Simulation summary

Task: estimate the r2SCAN+rVV10 result for a gain peak (mostly the symmetric B-H stretch of BH2 bonded to Ge) in the infrared difference spectrum (after less before, reacting groups only, field normal to the surface, 20 cm-1 line width) of the step BH3(g) → BH2* + H* (at neighbouring atoms of two dimers in one row (bare Si and bare Ge)) on bare silicon (001) surface with a 2×1 reconstruction (cell covering 2.4 square nanometres) (remark: the product may have lower forms).
Answer: vibrational frequency in the harmonic approximation 2576 cm⁻¹